Calculated properties

formula & symmetry & method & result \\
\hline
GaCuSc & P6_3/mmc, no. 194 & r2SCAN & average partial charge on scandium by Bader partitioning 1.56 e; average partial charge on copper by Bader partitioning -0.84 e; average partial charge on gallium by Bader partitioning -0.72 e \\
VUBiO6 & P-31c, no. 163 & r2SCAN+U & average partial charge on bismuth by Bader partitioning 2.07 e; average partial charge on uranium by Bader partitioning 2.98 e; average partial charge on vanadium by Bader partitioning 1.98 e; average partial charge on oxygen by Bader partitioning -1.17 e \\
Cr16SiC4 & C2/m, no. 12 & r2SCAN & average partial charge on chromium by Bader partitioning 0.48 e; average partial charge on silicon by Bader partitioning -0.99 e; average partial charge on carbon by Bader partitioning -1.67 e \\
C13H9BCl3N & P-1, no. 2 & r2SCAN+rVV10 & average partial charge on carbon by Bader partitioning 0.06 e; average partial charge on hydrogen by Bader partitioning 0.09 e; average partial charge on boron by Bader partitioning 2.10 e; average partial charge on nitrogen by Bader partitioning -1.51 e; average partial charge on chlorine by Bader partitioning -0.72 e \\
C7H5MnNO5 & P21/c & r2SCAN+rVV10 & average partial charge on nitrogen by Bader partitioning -1.36 e; average partial charge on hydrogen by Bader partitioning 0.32 e; average partial charge on manganese by Bader partitioning 1.60 e; average partial charge on carbon by Bader partitioning 0.65 e; average partial charge on oxygen by Bader partitioning -1.28 e \\
ZnCaSr & P4/mmm, no. 123 & r2SCAN & average partial charge on strontium by Bader partitioning 1.06 e; average partial charge on calcium by Bader partitioning 0.95 e; average partial charge on zinc by Bader partitioning -2.02 e \\
ordered Ta0.75Nb0.25 & P4/mmm, no. 123 & r2SCAN & average partial charge on tantalum by Bader partitioning -0.05 e; average partial charge on niobium by Bader partitioning 0.16 e \\
MnCeTlS3 & Pnma, no. 62 & r2SCAN & average partial charge on thallium by Bader partitioning 0.61 e; average partial charge on cerium by Bader partitioning 1.90 e; average partial charge on manganese by Bader partitioning 1.16 e; average partial charge on sulfur by Bader partitioning -1.22 e \\
SmAuAs2 & Cmce & r2SCAN & average partial charge on samarium by Bader partitioning 1.65 e; average partial charge on gold by Bader partitioning -0.29 e; average partial charge on arsenic by Bader partitioning -0.68 e \\
TaN3H9F5 & P2_1/c, no. 14 & r2SCAN+rVV10 & average partial charge on tantalum by Bader partitioning 3.15 e; average partial charge on nitrogen by Bader partitioning -1.19 e; average partial charge on hydrogen by Bader partitioning 0.45 e; average partial charge on fluorine by Bader partitioning -0.73 e \\
InZnMg3 & C2/m, no. 12 & r2SCAN & average partial charge on magnesium by Bader partitioning 1.36 e; average partial charge on zinc by Bader partitioning -2.33 e; average partial charge on indium by Bader partitioning -1.74 e \\
Ag4MgY & C2/m, no. 12 & r2SCAN & average partial charge on yttrium by Bader partitioning 1.67 e; average partial charge on magnesium by Bader partitioning 1.55 e; average partial charge on silver by Bader partitioning -0.81 e \\
Ta2AcTlO7 & P4/mmm, no. 123 & r2SCAN & average partial charge on thallium by Bader partitioning 0.84 e; average partial charge on actinium by Bader partitioning 2.31 e; average partial charge on tantalum by Bader partitioning 2.96 e; average partial charge on oxygen by Bader partitioning -1.30 e \\
Mn3Cl7F & Cm & r2SCAN+U+rVV10 & average partial charge on manganese by Bader partitioning 1.59 e; average partial charge on chlorine by Bader partitioning -0.57 e; average partial charge on fluorine by Bader partitioning -0.82 e \\
Pd8Sb2P & C2/m, no. 12 & r2SCAN & average partial charge on palladium by Bader partitioning -0.15 e; average partial charge on antimony by Bader partitioning 0.58 e; average partial charge on phosphorus by Bader partitioning 0.08 e \\
Ba3SrPt2 & C2/m & r2SCAN+rVV10 & average partial charge on barium by Bader partitioning 0.91 e; average partial charge on strontium by Bader partitioning 0.90 e; average partial charge on platinum by Bader partitioning -1.82 e \\